Q: What does LAK on r²SCAN geometries give for an O atom (neighbours Ga at 1.84 Å (which has 2 O), Ga at 1.86 Å (4 O), In at 2.15 Å (6 O); 2.94 Å from the defect) at an O vacancy holding one H (charge 0; as H on metal; the missing O was bonded to 3 In and 1 Ga; nearest metals Ga at 1.7 Å, In at 2.2 Å, In at 2.7 Å, In at 2.8 Å and Ga at 3.5 Å) in amorphous InGaO_x (In/Ga = 1/1) (remark: not checked against measurements; a learned potential made the glass; this form is never the stable one in HSE06)?
A: The isotropic ¹⁷O hyperfine coupling is -75.0 MHz, the principal ¹⁷O hyperfine value (smallest in size) is -65.5 MHz, the principal ¹⁷O hyperfine value (middle in size) is -65.8 MHz and the principal ¹⁷O hyperfine value (largest in size) is -93.7 MHz.

Q: What does HSE06 on r²SCAN geometries give for an O atom (neighbours Zn at 1.86 Å (which has 3 O), In at 2.07 Å (5 O), In at 2.13 Å (5 O); 2.74 Å from the defect) at interstitial H (charge 0; as H on metal; nearest metals Zn at 1.8 Å, In at 2.2 Å, In at 2.8 Å, In at 3.0 Å and Zn at 3.1 Å) in amorphous InZnO_x (In/Zn = 5/1) (remark: a learned potential made the glass; the structure isn't a minimum in HSE06; this form is never the stable one in HSE06)?
A: The isotropic ¹⁷O hyperfine coupling is -7.6 MHz, the principal ¹⁷O hyperfine value (smallest in size) is 0.7 MHz, the principal ¹⁷O hyperfine value (middle in size) is 1.1 MHz and the principal ¹⁷O hyperfine value (largest in size) is -24.5 MHz.